At the rev-vdW-DF2 level, an ordered monolayer of the phosphonic acid C12H11O3P (R-PO(OH)2 → RPO3H* + ½ H2, R = biphenyl-4-yl) on clean copper (111) surface (packing density 3.64 molecules/nm², 1 per supercell) (remark: this kind of calculation missed its lab check; such changes were mostly too negative) shows a work function change upon coating of -0.99 eV.